Compound, Functional, Remark, Result
Fm-3m Ag(111) on P63/mmc BaNiO3(10-10), r²SCAN+rVV10 with HSE06 band edges, this method failed a lab check: a barrier's change between two metals on one substrate, Schottky barrier Φn 0.494 eV; Schottky barrier Φp 2.70 eV
"face-centered cubic Ag(110)/rhombohedral Ba2PCl(0001) stack, fit 2", r²SCAN+rVV10 with HSE06 band edges, this method failed a lab check: a barrier's change between two metals on one substrate, Schottky barrier Φn 1.31 eV; Schottky barrier Φp 0.508 eV
tetragonal YSi2(001)/cubic CdS(110) stack, r²SCAN+rVV10 with HSE06 band edges, this method failed a lab check: a barrier's change between two metals on one substrate, Schottky barrier Φn 0.124 eV; Schottky barrier Φp 1.99 eV
zircon-structured HfSiO4(100) with a CuPd(110) overlayer, r²SCAN+rVV10 with HSE06 band edges, -, Schottky barrier Φn 2.93 eV